Calculated properties

Crystal  Case  Method  Remark  Result
(2×1) Si(100) with H on every dimer atom, one each  etch step H2O2(g) → H2O (near the surface, with no covalent bond to it) + O (on the site's own Si and its neighbour Si), with the surface's Si-Si parted (the first reaction of H2O2 near the Si-Si back bond of (*O)(*Si)(*SiH)SiH; O inserted in one of its back bonds), 1.18 nm² supercell  transition-state theory on HSE06-D3(BJ)//r2SCAN+rVV10  r2SCAN+rVV10 missed its lab check on barriers; another bond may react more easily  log10 of the gas-surface reaction rate per open site in s⁻¹ at 1 Torr and 25 °C, gas phase as the initial state -8.2; log10 of the gas-surface reaction rate per open site in s⁻¹ at 1 Torr and 250 °C, gas phase as the initial state -3.7; log10 of the gas-surface reaction rate per open site in s⁻¹ at 1 Torr and 600 °C, gas phase as the initial state -1.1; log10 of the first-order rate constant in s⁻¹ for reaction of the adsorbed reactant at 25 °C -2.1; log10 of the first-order rate constant in s⁻¹ for reaction of the adsorbed reactant at 250 °C 4.1; log10 of the first-order rate constant in s⁻¹ for reaction of the adsorbed reactant at 600 °C 7.4
α-cristobalite SiO$_2$(101) with 4.9 Q3 silanols (single Si-OH) per nm²  reaction O-Sn(NMe2)3* + O3 → O-Sn(NMe2)2(NMeCH2-OOOH)* (oxidant's insertion; following O-H* + Sn(NMe2)4 → O-Sn(NMe2)3* + HNMe2; the grafted Sn is bonded to one O of the surface), 1.63 nm² supercell  transition-state theory on HSE06-D3(BJ)//r2SCAN+rVV10  not checked against measurements; a higher saddle may lie on the way; a lower path may exist; one determinant describes ozone poorly  common logarithm of the barrier-crossing frequency per free site, in s⁻¹, from the gas at 1 Torr and 300 °C 4.8; common logarithm of the barrier-crossing frequency per free site, in s⁻¹, from the gas at 1 Torr and 400 °C 4.4